Computed values

* trigonal Cd₅HgS₅Se (P3m1): DFT-LDA (remark: doubtful: it includes the strain energy of another functional's geometry) formation energy -0.59 eV/atom